Calculated properties

Crystal & Case & Method & Remark & Shortest lattice parameter of the pseudocubic cell [angstrom] & Intermediate pseudocubic lattice constant [angstrom] & Longest pseudocubic lattice parameter [angstrom] \\
\hline
antipolar orthorhombic Pbca HfO$_2$ with a scandium cation fraction of 6.25% and a compensating oxygen-vacancy concentration of 1.56% of O sites & in-plane lattice fixed to the polar phase's (111) plane at -1% biaxial strain, most stable orientation of this phase, one Hf$_{30}$Sc$_2$O$_{63}$ special quasirandom structure & r²SCAN+rVV10 & not checked against measurements & 4.983 & 5.039 & 5.205 \\
tetragonal polymorph of Hf$_{0.5}$Zr$_{0.5}$O$_2$ (P42/nmc) with 3.12% of its cation sites taken by Ba and 6.25% by Ta & cell and ions relaxed to zero stress, single Zr$_{15}$Hf$_{14}$Ta$_2$BaO$_{64}$ SQS cell & DFT-PBEsol & not checked against measurements; the tetragonal cell is distorted, and is tetragonal only on average & 5.090 & 5.092 & 5.250 \\
antipolar orthorhombic Pbca ZrO$_2$ with a magnesium cation fraction of 6.25% and a compensating oxygen-vacancy concentration of 3.12% of O sites & in-plane lattice fixed to the polar phase's (001) plane at +2% biaxial strain, most stable orientation of this phase, one Zr$_{30}$Mg$_2$O$_{62}$ special quasirandom structure & DFT-PBEsol & not checked against measurements & 4.951 & 5.157 & 5.332 \\
antipolar orthorhombic (Pbca) ZrO2 with La on 6.25% of the cation sites and Ta on 6.25% of the cation sites & clamped to the polar phase's (001) plane at -2% biaxial strain, in its own lowest orientation, one quasi-random Zr28La2Ta2O64 cell & DFT-r2SCAN & not checked against measurements & 5.005 & 5.202 & 5.293 \\
Ca/Ta co-substituted ZrO$_2$ (monoclinic, P21/c) with cation fractions of 6.25% and 12.5%, respectively & cell and ions relaxed to zero stress, single Zr$_{26}$Ta$_4$Ca$_2$O$_{64}$ SQS cell & DFT (LDA) & not checked against measurements & 5.081 & 5.174 & 5.227 \\
tetragonal (P42/nmc) HfO2 with Mg on 6.25% of the cation sites and compensating vacancies on 3.12% of the O sites & clamped to the polar phase's (111) plane at -2% biaxial strain, in its own lowest orientation, one quasi-random Hf30Mg2O62 cell & DFT-r2SCAN & not checked against measurements; the tetragonal cell is distorted, and is tetragonal only on average & 5.084 & 5.100 & 5.268 \\
antipolar orthorhombic Pbca ZrO$_2$ with a gallium cation fraction of 6.25% and a compensating oxygen-vacancy concentration of 1.56% of O sites & in-plane lattice fixed to the polar phase's (001) plane at -1% biaxial strain, most stable orientation of this phase, one Zr$_{30}$Ga$_2$O$_{63}$ special quasirandom structure & DFT (LDA) & not checked against measurements & 4.957 & 5.057 & 5.145 \\
polar Pca2₁ phase of Hf$_{0.5}$Zr$_{0.5}$O$_2$ with 3.12 cat.% Sr and compensating vacancies on 1.56% of O sites & in-plane lattice fixed to the polar phase's (001) plane at -1% biaxial strain, most stable orientation of this phase, one Zr$_{16}$Hf$_{15}$SrO$_{63}$ special quasirandom structure & r²SCAN+rVV10 & not checked against measurements & 4.996 & 5.120 & 5.209 \\